{"compound": "InScN2", "space_group": "#12", "method": "DFT-LDA", "G_Hill [GPa]": 121.4, "aggregate Young's modulus Y (VRH) [GPa]": 305.1, "Poisson's ratio (Voigt–Reuss–Hill average)": 0.257, "polycrystalline P-wave velocity [km s⁻¹]": 7.437, "speed of sound (shear waves, polycrystal) [km s⁻¹]": 4.254}
{"compound": "Sc2AlN3", "space_group": "I4/mmm", "method": "DFT (PBE)", "G_Hill [GPa]": 155.1, "aggregate Young's modulus Y (VRH) [GPa]": 370.6, "second-order elastic constant C11 [GPa]": 420.9, "second-order elastic constant C12 [GPa]": 52.77, "second-order elastic constant C13 [GPa]": 126.7, "second-order elastic constant C33 [GPa]": 369.3}
{"compound": "L12 Pd3Pt", "space_group": "Pm-3m", "method": "DFT (PBE)", "G_Hill [GPa]": 51.58, "aggregate Young's modulus Y (VRH) [GPa]": 141.8, "mixing energy relative to Pt and Pd in the Fm-3m structure [meV atom⁻¹]": -22.94, "Poisson's ratio (Voigt–Reuss–Hill average)": 0.375, "polycrystalline P-wave velocity [km s⁻¹]": 4.303, "speed of sound (shear waves, polycrystal) [km s⁻¹]": 1.924}
{"compound": "AlIn3Sb3As", "space_group": "R3m", "method": "DFT (PBEsol)", "G_Hill [GPa]": 22.22, "aggregate Young's modulus Y (VRH) [GPa]": 57.53, "maximum phonon frequency at Γ (simulation cell) [cm^-1]": 303.5, "alloy formation enthalpy from the P-43m parent compounds In4Sb3As and Al4Sb3As [meV atom⁻¹]": 5.790, "Poisson's ratio (Voigt–Reuss–Hill average)": 0.295, "HV (empirical estimate) [GPa]": 3.355}
{"compound": "TaNbN", "space_group": "P31m", "method": "MACE-MPA-0 (machine-learned potential)", "G_Hill [GPa]": 98.81, "aggregate Young's modulus Y (VRH) [GPa]": 265.1, "second-order elastic constant C11 [GPa]": 426.1, "second-order elastic constant C12 [GPa]": 206.8, "second-order elastic constant C13 [GPa]": 217.1, "second-order elastic constant C33 [GPa]": 379.5}
{"compound": "Ge4Sn", "space_group": "#44", "method": "PET-MAD-S 1.6 (machine-learned potential)", "G_Hill [GPa]": 31.99, "aggregate Young's modulus Y (VRH) [GPa]": 80.34, "maximum phonon frequency at Γ (simulation cell) [cm^-1]": 273.6, "Poisson's ratio (Voigt–Reuss–Hill average)": 0.256, "HV (empirical estimate) [GPa]": 4.830, "polycrystalline P-wave velocity [km s⁻¹]": 4.264}
{"compound": "Ba2SrCaTi4O12", "space_group": "I4/mmm", "method": "MACE-MPA-0 (machine-learned potential)", "G_Hill [GPa]": 98.43, "aggregate Young's modulus Y (VRH) [GPa]": 248.4, "maximum phonon frequency at Γ (simulation cell) [cm^-1]": 731.6, "Poisson's ratio (Voigt–Reuss–Hill average)": 0.262, "polycrystalline P-wave velocity [km s⁻¹]": 7.663, "speed of sound (shear waves, polycrystal) [km s⁻¹]": 4.352}
{"compound": "Ga3Al3As4P2", "space_group": "#8", "method": "GFN1-xTB (tight binding)", "G_Hill [GPa]": 31.80, "aggregate Young's modulus Y (VRH) [GPa]": 81.93, "maximum phonon frequency at Γ (simulation cell) [cm^-1]": 389.5, "alloy formation enthalpy from the Cm parent compounds AlGaAs2 and AlGaP2 [meV atom⁻¹]": -18.54}
{"compound": "InAlGa2O6", "space_group": "#146", "method": "SevenNet-l3i5 (machine-learned potential)", "G_Hill [GPa]": 84.52, "aggregate Young's modulus Y (VRH) [GPa]": 220.3, "maximum phonon frequency at Γ (simulation cell) [cm^-1]": 656.3, "alloy formation enthalpy from the R32 parent compounds GaAlO3 and GaInO3 [meV atom⁻¹]": 7.968}
{"compound": "CoRuCu2Al8", "space_group": "I4/mmm", "method": "PET-OMat-S (machine-learned potential)", "G_Hill [GPa]": 30.86, "aggregate Young's modulus Y (VRH) [GPa]": 84.08, "maximum phonon frequency at Γ (simulation cell) [cm^-1]": 344.9, "alloy formation enthalpy from the P4/mmm parent compounds RuCuAl4 and CoCuAl4 [meV atom⁻¹]": 3.972}
{"compound": "Sn2GeSiO8", "space_group": "#6", "method": "SevenNet-0 (machine-learned potential)", "G_Hill [GPa]": 102.6, "aggregate Young's modulus Y (VRH) [GPa]": 265.1, "Poisson's ratio (Voigt–Reuss–Hill average)": 0.292, "polycrystalline P-wave velocity [km s⁻¹]": 7.606, "speed of sound (shear waves, polycrystal) [km s⁻¹]": 4.124, "ΘD (elastic) [K]": 621.9}
{"compound": "CoFe2O3", "space_group": "#139", "method": "PET-OMat-S (machine-learned potential)", "G_Hill [GPa]": 46.79, "aggregate Young's modulus Y (VRH) [GPa]": 126.2, "second-order elastic constant C11 [GPa]": 178.6, "second-order elastic constant C12 [GPa]": 86.05, "second-order elastic constant C13 [GPa]": 140.3, "second-order elastic constant C33 [GPa]": 228.1}